DFT results

We ran r²SCAN-D4//ωB97X-D3(BJ) on gaseous Mo(NH2)⁻ (quintet, anion of: amidomolybdenum) and found that its electronic energy at spin multiplicity 7 referenced to multiplicity 5 is 0.11 eV.